DFT results

With PET-OMat-S (machine-learned potential), we obtain for In substituting for Mo (site 2 of 3) in TaMoN2 in P3 (1 in 9) a substitution energy E<sub>sub</sub> of 2.7 eV.
Calculations on a Fe<sub>Ni</sub> center in NiAs-type nickel monoselenide (on 1 of 16 sublattice sites) with PW91 (remark: doubtful: it includes the strain energy of another functional's geometry) yield a substitution energy E<sub>sub</sub> of 0.6 eV.
With PBE, we obtain for an In<sub>Sn</sub> center in SnSi<sub>2</sub>Ge<sub>3</sub> in No. 156 (on 1 of 4 sublattice sites) (remark: doubtful: it includes the strain energy of another functional's geometry) a substitution energy E<sub>sub</sub> of 0.1 eV.
With PET-OMat-S (machine-learned potential), we obtain for a Ga<sub>Hg</sub> center (next to 1 Se and 5 Te) in SnHgSeTe in No. 6 (-1.6% biaxial strain in the (100) plane ({100} in the parent tetragonal cell), 1/8 doping) (remark: doubtful: it includes the strain energy of another functional's geometry) a substitution energy E<sub>sub</sub> of -0.4 eV.
Calculations on an In<sub>Sn</sub> center in Pb<sub>2</sub>SnSe<sub>3</sub> in No. 164 (on 1 of 4 sublattice sites) with SevenNet-l3i5 (machine-learned potential) yield a substitution energy E<sub>sub</sub> of 0.1 eV.
With r2SCAN, we obtain for a Cu<sub>Mg</sub> center (8-fold site) in ordered LiMg<sub>0.75</sub>Cd<sub>0.25</sub> in No. 166 (on 1 of 12 sublattice sites) a substitution energy E<sub>sub</sub> of 0.5 eV.
Calculations on a Hg<sub>Ga</sub> center in Pt<sub>6</sub>GaBi in No. 123 (on 1 of 4 sublattice sites) with MACE-MPA-0 (machine-learned potential) yield a substitution energy E<sub>sub</sub> of 1.9 eV.
With PBEsol, we obtain for Na substituting for Ti in TiAl3 in C2/m (1 in 8) (remark: doubtful: it includes the strain energy of another functional's geometry) a substitution energy E<sub>sub</sub> of 2.6 eV.
With RPBE+D3, we obtain for a Cd<sub>Ag</sub> center in LaAg<sub>2</sub> in No. 74 (on 1 of 16 sublattice sites) (remark: doubtful: it includes the strain energy of another functional's geometry) a substitution energy E<sub>sub</sub> of 0.0 eV.
Calculations on an In<sub>Sn</sub> center in ordered Sn<sub>0.5</sub>Si<sub>0.5</sub>O<sub>2</sub> in No. 113 (on 1 of 4 sublattice sites) with PBE (remark: doubtful: it includes the strain energy of another functional's geometry) yield a substitution energy E<sub>sub</sub> of 1.2 eV.
With PBE+D3(BJ), we obtain for a W<sub>Zr</sub> center in zirconium(III) chloride (ZrCl<sub>3</sub>) in No. 193 (on 1 of 6 sublattice sites) a substitution energy E<sub>sub</sub> of 4.9 eV.
Calculations on Bi substituting for Nb in HfNbCN in R3m (1 in 7) with PBE yield a substitution energy E<sub>sub</sub> of 6.2 eV.